Simulation summary

* cubic In2Mg6N in Fm-3m, No. 225: DFT-PBEsol average volume per atom 19 Å^3/atom
* rhombohedral BiTlAg2Cl6 in R3, No. 146, biaxially strained by +3% in the (0001) plane: r2SCAN+SOC average volume per atom 29 Å^3/atom
* Pb7SnS8 in Fm-3m: DFT-PBEsol G_Hill 32.48 GPa, Hill Young's modulus E_H 82.53 GPa, second-order elastic constant C11 148.8 GPa, second-order elastic constant C12 15.53 GPa, second-order elastic constant C44 19.17 GPa, polycrystalline Poisson's ratio ν (Hill average) 0.271
* cubic Sn6SiO8 in F-43m, No. 216: DFT-PBEsol theoretical lowest direct band-gap energy E_dir 1.596 eV
* tetragonal Ca3BaSe4 in P4/mmm, No. 123, under an applied pressure of 8 GPa: DFT-r2SCAN low-frequency dielectric constant 12
* tetragonal ZnPtAgHf in I-4m2, No. 119: r2SCAN+SOC theoretical E_gap 0.0 eV
* tetragonal AlZn2AgTe4 in I-42m, No. 121: DFT-PBEsol lowest zone-center optical phonon frequency (negative if imaginary) 42.26 cm-1
* cubic Al7Ag in Fm-3m, No. 225: EAM (force field) lowest zone-center optical phonon frequency (negative if imaginary) 85.50 cm-1